Computed values

crystal, space group, system, functional, "d_min(Bi–Ge), q = +1 [Å]", "Bi displacement from the ideal lattice site, charge state +1 [Å]", "d_min(Bi–Ge), q = 0 [Å]", "Bi displacement from the ideal lattice site, charge state 0 [Å]", "d_min(Bi–Ge), q = -1 [Å]", "Bi displacement from the ideal lattice site, charge state -1 [Å]"
Ge4Se3S, P-1, "Bi incorporated on the S sublattice, atomically ordered alloy", r2SCAN+rVV10, 2.77, 0.42, 2.77, 0.17, 2.75, 0.25